First-principles data

Task: estimate the r²SCAN+rVV10 result for Cu$_{2}$O$_{3}$Tl$_{2}$ in C2/m (remark: the magnetic order is undecided).
Answer: net magnetization 0.13 μB/atom

Task: estimate the r²SCAN+U result for Y$_{2}$Cr$_{3}$O$_{12}$ (yttrium chromate(VI)) in R3.
Answer: net magnetization 0.00 μB/atom

Task: estimate the r²SCAN+U result for Co$_{2}$Cs$_{3}$O$_{5}$ in Cm (remark: the magnetic order is undecided).
Answer: net magnetization 0.10 μB/atom

Q: What does B3LYP give for Mn$_{2}$O$_{6}$V in P4$_{2}$/mnm?
A: The net magnetization is 0.00 μB/atom.

Task: estimate the r²SCAN+rVV10 result for CNb$_{4}$Ni$_{2}$ in Fd$\bar{3}$m.
Answer: net magnetization 0.00 μB/atom

Task: estimate the r²SCAN+U result for FeVMoO7 in R3, rhombohedral.
Answer: net magnetization 0.00 μB/atom

Q: What does DFT (r2SCAN) give for HfBe2 in P63/mmc?
A: The net magnetization is 0.00 μB/atom.

Task: estimate the r²SCAN+rVV10 result for Fe$_{3}$Te in Pmmn (remark: the magnetic order is undecided).
Answer: net magnetization 2.03 μB/atom

Task: estimate the DFT-PBE result for Sr2CuTaO6 in Fm-3m.
Answer: net magnetization 0.00 μB/atom

Q: What does DFT-PBE give for ScTi3B4N2 in R-3m?
A: The net magnetization is 0.00 μB/atom.

Q: What does DFT-PBE give for K$_{2}$TeO$_{3}$ (potassium tellurite) in P$\bar{3}$?
A: The net magnetization is 0.00 μB/atom.

Task: estimate the DFT (r2SCAN) result for AsGdPd in R3m (remark: the magnetic order is undecided).
Answer: net magnetization 0.78 μB/atom

Q: What does DFT (r2SCAN) give for Na$_{3}$O$_{4}$ in P$\bar{4}$m2?
A: The net magnetization is 0.14 μB/atom.

Q: What does DFT (r2SCAN) give for YbNi$_{2}$B$_{2}$C (ytterbium nickel borocarbide) in I4/mmm?
A: The net magnetization is 0.00 μB/atom.

Task: estimate the r²SCAN+rVV10 result for Sr2Sc2S5 in Cmcm.
Answer: net magnetization 0.00 μB/atom

Q: What does DFT (r2SCAN) give for BaPtSm in P4/nmm (remark: 4f moments left out; the magnetic order is undecided)?
A: The net magnetization is 0.05 μB/atom.

Task: estimate the DFT (r2SCAN) result for B2 MnNi in Pm$\bar{3}$m.
Answer: net magnetization 2.40 μB/atom

Task: estimate the r²SCAN+rVV10 result for F$_{6}$H$_{6}$MnO$_{2}$ in P321.
Answer: net magnetization 0.00 μB/atom

Q: What does r²SCAN+rVV10 give for Li$_{2}$MnN$_{2}$ in Ibam?
A: The net magnetization is 0.00 μB/atom.

Q: What does DFT (r2SCAN) give for PdCu2 in I4/mmm?
A: The net magnetization is 0.00 μB/atom.

Q: What does DFT (r2SCAN) give for BeCN$_{2}$ in P4$_{2}$/mmc?
A: The net magnetization is 0.00 μB/atom.

Task: estimate the r²SCAN+rVV10 result for AgHgSBr in P2/m.
Answer: net magnetization 0.00 μB/atom

Q: What does DFT (r2SCAN) give for TbInF6 in Fm-3m (remark: 4f moments left out)?
A: The net magnetization is 0.00 μB/atom.

Task: estimate the DFT (r2SCAN) result for Ge2O3 in R-3c.
Answer: net magnetization 0.00 μB/atom

Task: estimate the DFT-PBE result for CaLiPtSb in F$\bar{4}$3m.
Answer: net magnetization 0.00 μB/atom

Q: What does DFT (r2SCAN) give for RbF3 in R-3m?
A: The net magnetization is 0.00 μB/atom.

Task: estimate the r²SCAN+rVV10 result for AgSTl in Cmcm.
Answer: net magnetization 0.00 μB/atom

Q: What does r²SCAN+D4 give for BiAsI2Br4 in P-1?
A: The net magnetization is 0.00 μB/atom.

Q: What does DFT-PBE give for Li$_{2}$Na in P6/mmm?
A: The net magnetization is 0.00 μB/atom.

Task: estimate the vdW-DF3-opt2 result for Au$_{4}$Ho in I4/m (remark: 4f moments left out).
Answer: net magnetization 0.00 μB/atom

Q: What does DFT (r2SCAN) give for FeGeHf in Pnma?
A: The net magnetization is 0.69 μB/atom.

Task: estimate the DFT-PBE result for LuNSZr in R3m.
Answer: net magnetization 0.00 μB/atom